Simulation summary

Crystal, Symmetry, System, Functional, ²⁷Al C_Q [MHz], Spin density integrated over the atom's Voronoi cell [electrons]
AlN, -, "V_N-Ga_Al associate, charge -2, spin 1/2, about Cs symmetry, nucleus: Al with 4 N at 1.88 to 1.91 Å, 3.32 Å from the atom with the most spin, mean of 2 alike", PBEsol on HSE06 geometries, -2.89, 0.007
alpha-Al2O3, R-3c, "C on O's site next to Ge on Al's site, charge 0, spin 1/2, about C1 symmetry, nucleus: Al with 5 O at 1.85 to 2.03 Å and 1 C at 2.00 Å, 2.0 Å from the atom with the most spin", r2SCAN on HSE06 geometries, -10.5, 0.019